First-principles data

Formula & Method & Density of states within about 0.2 eV of the Fermi level [states/eV per atom] & Mean Fermi velocity [10⁵ m/s] \\
\hline
delta′-niobium nitride & r2SCAN meta-GGA & 0.183 & 4.374 \\